Computed values

rev-vdW-DF2 run on Ga_Ta in ε-TaN(10-11) (N termination, site depth 0.9 Å) (remark: metastable, as a structure with a displaced host atom lies lower) finished: Ga z-coordinate relative to the top atoms of the clean slab (positive towards vacuum) = -1.00 Å, displacement Δr of Ga from its nominal lattice site = 0.22 Å, shortest Ga–N distance = 2.00 Å, shortest Ga–Ta distance = 2.72 Å, Bader effective charge of Ga = 0.96 e, largest atomic displacement in the host lattice = 0.12 Å